In-Ga-Zn oxide (amorphous, 3:1:1 metal atomic ratio), In atom (bonded to 6 O at 2.10 to 2.26 Å), defect-free, quenched sample 7 by r2SCAN with semicore states (remark: such values missed their lab check, which had only other elements; a learned potential made the glass) -> ¹¹⁵In C_Q 164 MHz
amorphous In-Ga-O with In:Ga = 3:1, In atom (bonded to 6 O at 2.07 to 2.41 Å), defect-free, quenched sample 8 by r2SCAN with semicore states (remark: such values missed their lab check, which had only other elements; a learned potential made the glass; the sign means little, as η is near 1) -> ¹¹⁵In C_Q 160 MHz
In-Ga-Zn oxide (amorphous, 2:3:1 metal atomic ratio), In atom (bonded to 5 O; 2.91 Å from the defect) at interstitial H (charge -1; as a hydroxyl; nearest metals Ga at 2.3 Å, Zn at 2.5 Å, Zn at 2.8 Å, Ga at 2.9 Å and In at 2.9 Å) by LAK on r2SCAN geometries (remark: such values missed their lab check, which had only other elements; a learned potential made the glass; it may ionize in a larger cell; metals trap two of the electrons, and in HSE06 such forms are almost never as stable as charge +1) -> ¹¹⁵In C_Q 128 MHz
In-Ga-Zn oxide (amorphous, 1:2:1 metal atomic ratio), In atom (bonded to 5 O at 2.05 to 2.28 Å), defect-free, quenched sample 7 by LAK on r2SCAN geometries (remark: such values missed their lab check, which had only other elements; a learned potential made the glass) -> ¹¹⁵In C_Q -83 MHz